First-principles data

PBEsol predicts that InGa3BNP4 in Cm has a formation energy referenced to the Cm phases of Ga4BNP4 and In4BNP4 of 15.10 meV atom⁻¹.
HSE06 predicts that In3GaBNP4 in Cm has a formation energy referenced to the Cm phases of Ga4BNP4 and In4BNP4 of 7.291 meV atom⁻¹.